Calculated properties

Calculations on the gas-phase ligand exchange SiF4 + BBr3 → SiBrF3 + BBr2F with ωB97M-V//ωB97X-D3(BJ) (remark: not checked against measurements) yield an enthalpy of the singlet transition state relative to the separated reactants at 298 K of 106.5 kJ mol⁻¹. With PW6B95-D3(BJ)//ωB97X-D3(BJ), we obtain for the gas-phase conversion of SiCl₄ to SiCl₃OC(CH₃)(O) via protonolysis by CH₃C(O)OH with release of HCl (remark: the same calculation in ωB97M-V missed its lab check on activation energies; part of the path wasn't followed, so the barrier may be higher) an enthalpy of the singlet transition state relative to the separated reactants at 298 K of 58.2 kJ mol⁻¹. Calculations on the gas-phase abstraction Cu(P(CH3)3)(acac) + H → Cu(P(CH2)(CH3)2)(acac) + H2 (acac: acetylacetonate) with r²SCAN-D4//ωB97X-D3(BJ) (remark: the same calculation in ωB97M-V missed its lab check on activation energies) yield a Δ‡H at 298 K (doublet PES, referenced to separated reactants) of -1.0 kJ mol⁻¹. With CCSD(T)//ωB97X-D3(BJ), we obtain for the gas-phase conversion of TiBr₂I₂ to TiBrI₃ via protonolysis by HI with release of HBr (remark: the same calculation in ωB97M-V missed its lab check on activation energies; its basis overbinds saddles with such heavy atoms, so the barrier is probably too low) an enthalpy of the singlet transition state relative to the separated reactants at 298 K of 61.0 kJ mol⁻¹. Calculations on the gas-phase conversion of Ta(CH₃)₂(NH₂)Cl₂ to Ta(CH₃)(NH₂)₂Cl₂ via protonolysis by NH₃ with release of CH₄ with CCSD(T)//ωB97X-D3(BJ) (remark: the same calculation in ωB97M-V missed its lab check on activation energies; its basis overbinds saddles with such heavy atoms, so the barrier is probably too low) yield an enthalpy of the singlet transition state relative to the separated reactants at 298 K of 49.3 kJ mol⁻¹. With r²SCAN-D4//ωB97X-D3(BJ), we obtain for the gas-phase protolysis NiCl2 + CH3C(O)OH → Ni(CH3C(O)O)Cl + HCl (remark: the same calculation in ωB97M-V missed its lab check on activation energies; the saddle lies below the separated products) a ΔH‡(298 K) relative to separated reactants on the triplet surface of -47.6 kJ mol⁻¹. With ωB97M-V//ωB97X-D3(BJ), we obtain for the gas-phase oxidative addition Ir(acac)(cod) + CH4 → IrH(acac)(CH3)(cod) (acac: acetylacetonate, cod: 1,5-cyclooctadiene) (remark: this method missed its lab check on activation energies) an enthalpy of the singlet transition state relative to the separated reactants at 298 K of 126.4 kJ mol⁻¹. With PW6B95-D3(BJ)//ωB97X-D3(BJ), we obtain for the gas-phase abstraction reaction between Sc(N(CH₃)₂)3 and CH₃ producing Sc(CH₃NCH₂)(N(CH₃)₂)2 plus CH₄ (remark: the same calculation in ωB97M-V missed its lab check on activation energies) a Δ‡H at 298 K (doublet PES, referenced to separated reactants) of -9.8 kJ mol⁻¹. With r²SCAN-D4//PBE0-D3(BJ), we obtain for the gas-phase reaction CH2CHNCCH2 → CH2CNH + C2H2 (remark: the same calculation in ωB97M-V missed its lab check on main-group barriers) an activation enthalpy at 298 K (one step) of 334.4 kJ mol⁻¹. With r²SCAN-D4//ωB97X-D3(BJ), we obtain for the gas-phase conversion of Ti(OH)₃F to Ti(OH)₄ via protonolysis by H₂O with release of HF (remark: the same calculation in ωB97M-V missed its lab check on activation energies; the saddle lies below the separated products) an enthalpy of the singlet transition state relative to the separated reactants at 298 K of 19.1 kJ mol⁻¹. With ωB97M-V//ωB97X-D3(BJ), we obtain for the gas-phase silylation Ni(CH2CHCH2)Cp + SiHCl3 → Ni(SiCl3)Cp + CH3CHCH2 (remark: not checked against measurements) a ΔH‡(298 K) relative to separated reactants on the triplet surface of 90.0 kJ mol⁻¹. With PBE0-D3(BJ)//ωB97X-D3(BJ), we obtain for the gas-phase protolysis TiBr4 + PH3 → Ti(PH2)Br3 + HBr (remark: the same calculation in ωB97M-V missed its lab check on activation energies) an enthalpy of the singlet transition state relative to the separated reactants at 298 K of 127.9 kJ mol⁻¹.